r2SCAN+rVV10 run on MnPt₂Se₆, neutral vacant Pt site in a sheet, 27-atom host supercell, chemical potentials taken from the elemental phases (remark: doubtful: it includes the strain energy of another functional's geometry) finished: ΔEf = 3.20 eV